According to r2SCAN shifted to the HSE06 gap, Li4Np3S8 (R-3m, #166) has a real part of the refractive index at 589 nm with the electric field perpendicular to c of 2.56 and a nc(589 nm) of 2.27. At the r2SCAN+rVV10 level, Sr4S3 (R-3m, #166) shows a formation enthalpy of -2.1 eV atom⁻¹.